Calculated properties

When perovskite sodium zinc fluoride is calculated with DFT (PBEsol), the electron effective mass is 0.48 m₀.